compound, functional, remark, result
"Cmcm Sr2Ta2O7(010) on P42/mnm SnO2(110), fit 2", r2SCAN+rVV10 with HSE06 band edges, -, VBM of Sr2Ta2O7 relative to SnO2 2.27 eV; CBM of Sr2Ta2O7 relative to SnO2 3.77 eV
hexagonal CaIn2P2(0001) deposited on chalcopyrite CuBS2(110), r2SCAN+rVV10 with HSE06 band edges, -, VBM of CaIn2P2 relative to CuBS2 1.38 eV; CBM of CaIn2P2 relative to CuBS2 -0.216 eV
rhombohedral GeTe(11-20) deposited on rhombohedral YOF(01-12), r2SCAN+rVV10 with HSE06 band edges, -, VBM of GeTe relative to YOF 3.99 eV; CBM of GeTe relative to YOF -1.96 eV
rhombohedral CaMgC2O6(10-14) deposited on tetragonal SrO2(001), r2SCAN+rVV10 with HSE06 band edges, -, VBM of CaMgC2O6 relative to SrO2 -1.86 eV; CBM of CaMgC2O6 relative to SrO2 0.634 eV
"rhombohedral KNdTe2(0001) deposited on cubic InP(111)B, fit 2", r2SCAN+rVV10 with HSE06 band edges, 4f levels left out, VBM of KNdTe2 relative to InP -0.0847 eV; CBM of KNdTe2 relative to InP 0.122 eV
TiSi2-type RuAl2(001) deposited on fluorite-type HgF2(111), r2SCAN+rVV10 with HSE06 band edges, -, VBM of RuAl2 relative to HgF2 2.79 eV; CBM of RuAl2 relative to HgF2 0.898 eV
cubic PbTe(111) deposited on cubic ZrO2(111), r2SCAN+rVV10 with HSE06 band edges, -, VBM of PbTe relative to ZrO2 3.42 eV; CBM of PbTe relative to ZrO2 -1.19 eV
"P63/mmc BN(0001) on I-42d CuGaSe2(101), fit 2", r2SCAN+rVV10 with HSE06 band edges, -, VBM of BN relative to CuGaSe2 -1.20 eV; CBM of BN relative to CuGaSe2 2.96 eV